First-principles data

## AlSiS₃ (space group No. 12)
r²SCAN+rVV10 results
net magnetic moment μ: 0.00 Bohr magnetons per atom